First-principles data

Task: estimate the r2SCAN ΔSCF on r2SCAN+rVV10 geometries result for an N atom (bonded to 2 C and Si) of intact adsorbed SiH(NMe2)3 on bare anatase TiO2(101) (coverage 0.86 per nm²) (remark: its lab check passed, but had no case like this; at best metastable, as a reacted form is lower).
Answer: binding energy E_b of the nitrogen 1s level with respect to the vacuum level of the surface without adsorbates (calibrated to one measured line) 404.37 eV

Q: What does r2SCAN give for the 11 O atoms (those within 4 Å of the defect) at interstitial H (charge -1; as H on metal; nearest metals Ga at 1.7 Å, In at 2.1 Å, In at 2.1 Å, In at 2.9 Å and Ga at 3.2 Å) in amorphous In-Ga-Zn oxide (In:Ga:Zn = 3:2:1) (remark: not checked against measurements; a learned potential made the glass; usually not the lowest form at this charge; without the cell's charged background, about 0.2 eV higher per unit of positive charge)?
A: The mean initial-state ΔE_B(O 1s) relative to the same atoms with no defect is -0.10 eV.